| formula | space group | system | functional | remark | log₁₀(N_vac/N_host) for a trapped Br fraction of 0.5 at T = 100 °C | log₁₀(N_vac/N_host) for a trapped Br fraction of 0.5 at T = 400 °C | log₁₀(N_vac/N_host) for a trapped Br fraction of 0.5 at T = 800 °C |
|---|---|---|---|---|---|---|---|
| ruthenium monoaluminide | Pm-3m | bromine trapped by the ruthenium vacancy | r2SCAN+rVV10 on rescaled r2SCAN geometries | not checked against measurements; the small cell strains the interstitial, raising its energy | -73.9 | -41.5 | -26.5 |
| PtAl2 | Fm-3m | Br trapped at a vacancy of Pt | r2SCAN+rVV10 on rescaled r2SCAN geometries | not checked against measurements; the lowest interstitial has a host atom off its site, which may take a high barrier to reach; in the undisturbed crystal it would dissolve less, bind to vacancies much more strongly and perhaps move faster | -32.0 | -17.6 | -11.0 |
| titanium monoaluminide | P4/mmm | bromine trapped by the aluminum vacancy | r²SCAN | not checked against measurements; run without spin, though r2SCAN would give the crystal moments | -65.0 | -36.7 | -23.6 |
| tantalum monocarbide | Fm-3m | bromine trapped by the tantalum vacancy | r²SCAN | not checked against measurements; the small cell strains the interstitial, raising its energy | -66.3 | -37.1 | -23.5 |
| cobalt monoaluminide | Pm-3m | bromine trapped by the aluminum vacancy | PBEsol on rescaled r2SCAN geometries | not checked against measurements; run without spin, though r2SCAN would give the crystal moments; the small cell strains the interstitial, raising its energy | -102.5 | -57.1 | -36.0 |
| rhodium monosilicide | Pnma | bromine trapped by the silicon vacancy | r2SCAN+rVV10 on rescaled r2SCAN geometries | not checked against measurements; the lowest interstitial has a host atom off its site, which may take a high barrier to reach; the small cell strains the interstitial, raising its energy | -73.5 | -40.6 | -25.4 |